Cl [I-43m] | LDA | hole conductivity effective mass (directional harmonic mean) 1.305 m_e
hexagonal W₄AuGeC₂ [P6̄m2] | HSE06 | second-order elastic constant C33 366.8 GPa | second-order elastic constant C44 94.61 GPa | Hill-averaged Poisson ratio 0.342 | polycrystalline longitudinal sound velocity 4.938 km/s | isotropic aggregate V_S 2.423 km/s | θ_D from the mean sound velocity 340.2 K